First-principles data

Task: estimate the GFN1-xTB (tight binding) result for C10 Si8 Sn1 Ti1 [R3m, #160] (remark: doubtful: the gap is so narrow that the bands may be inverted).
Answer: reciprocal of the direction-averaged inverse hole effective mass 1.277 m0

Q: What does LDA give for Al1 Cu1 O4 Sn1 [Imma, #74] (remark: doubtful)?
A: The N(E) within ~0.4 eV of EF is 0.218 states/eV per atom and the spin polarization around the Fermi energy is -52.86 %.

Q: What does HSEsol give for a (100) film of Ba2SnPbO6 (about 9 Å thick, with S for the outermost O)?
A: The electron affinity χ is 6.28 eV.

Q: What does LAK give for Ga substituting for Pt in Pt [Fm-3m] (1 in 27) (remark: doubtful)?
A: The N(E) within ~0.4 eV of EF is 1.324 states/eV per atom.

Task: estimate the PBE result for Fe1 Pb3 Pd1 Sn1 [C2, #5] (remark: doubtful: it includes the strain energy of another functional's geometry).
Answer: formation energy from the elements 0.05 eV atom⁻¹

Task: estimate the MS2 result for Bi substituting for Sb (site 1 of 2) in Ge2Sb2Te5 [Cm] (1 in 8) (remark: doubtful: it includes the strain energy of another functional's geometry).
Answer: substitution energy -0.14 eV

Q: What does PET-MAD-S 1.6 (machine-learned potential) give for B substituting for C in Si2CGe [R3m] (1 in 16)?
A: The substitution energy is -1.12 eV.

Task: estimate the r2SCAN result for the (100) surface of Ta2O5 [Cmmm] (5.8 Å film).
Answer: electron affinity χ 3.58 eV
Experimentally, Ta2O5 (phase not stated) has an electron affinity of 3.3 eV.

Q: What does WC give for ordered Mg0.5Zn0.5Te [P-4m2, #115]?
A: The average electron effective mass is 0.12 m0.

Task: estimate the WC result for the ordered In0.5Ga0.5P0.5As0.5(11-20) surface [R3m, #160] (6.1 Å film).
Answer: calculated band gap 0.37 eV

Q: What does LDA give for the (11-20) surface of delafossite LaCuO2 [R-3m] (5.8 Å film)?
A: The IP is 3.52 eV.

Q: What does RPBE give for H1 Li4 N1 [I4_1/a, #88]?
A: The formation energy from the elements is -0.39 eV atom⁻¹.

Task: estimate the LDA result for an antimony atom occupying a selenium lattice site (Sb(Se)) in Se2 Zr1 [P-3m1, #164] (under +0.75% of biaxial strain in the (0001) plane, 1 in 18) (remark: doubtful).
Answer: net spin magnetization integrated over the cell 0.000 μ_B and highest spin moment of any atom 0.000 μ_B

Q: What does PBE give for the Cl2 Fe1(1 0 0) surface [P4_2/mnm, #136] (5.9 Å film) (remark: not the ground state)?
A: The net magnetization is 1.33 μB/atom.

Q: What does r²SCAN+D3(BJ) give for a neutral phosphorus vacancy (V(P)) (site 3 of 4) in Al3 As1 B2 P4 [R3m, #160] (40-atom cell)?
A: The calculated E_LUMO − E_HOMO is 0.000 eV.

Q: What does r2SCAN give for the Ir1 Si2 Ti1(0 1 0) surface [P2_1/m, #11] (6.0 Å film)?
A: The N(E) within ~0.2 eV of EF is 0.620 states/eV per atom.

Task: estimate the PET-OMAD-S (machine-learned potential) result for N3 Ti1 Zr2 [I4/mmm, #139].
Answer: formation energy from the elements -1.92 eV atom⁻¹

Q: What does PBEsol give for the As2 B6 N3 P1(10-10) surface [P31m, #157] (13.4 Å film) (remark: doubtful: it includes the strain energy of another functional's geometry)?
A: The surface energy is -0.85 J m-2.

Task: estimate the PBE+D3 result for ordered BiSbS0.5TeSe1.5 [Pm, #6] (remark: doubtful: it includes the strain energy of another functional's geometry).
Answer: ΔH_mix relative to Bi2Sb2STe5 (Pm) and Bi2Sb2SSe5 (Pm) 9.062 meV/atom

Task: estimate the r2SCAN result for ordered Mg0.2Zn0.8S [Imm2, #44].
Answer: average high-frequency dielectric constant 5.051 and orientationally averaged refractive index in the long-wavelength limit 2.248

Task: estimate the PBE result for Na1 W7 [P-4m2, #115].
Answer: formation energy from the elements 0.63 eV atom⁻¹

Q: What does PBE0 give for neutral interstitial barium (Ba(i)) in Ba1 Br6 Th1 [Pmma, #51] (32-atom cell) (remark: doubtful)?
A: The net spin magnetization integrated over the cell is 0.000 μ_B.

Task: estimate the PBEsol result for O6 Ti1 Y3 [R3, #146] (remark: doubtful).
Answer: N(E) within ~0.4 eV of EF 0.357 states/eV per atom

Q: What does r2SCAN give for ordered PbSe0.8Te0.2 [R-3m, #166] (remark: doubtful: it includes the strain energy of another functional's geometry)?
A: The formation energy from the elements is -0.65 eV atom⁻¹.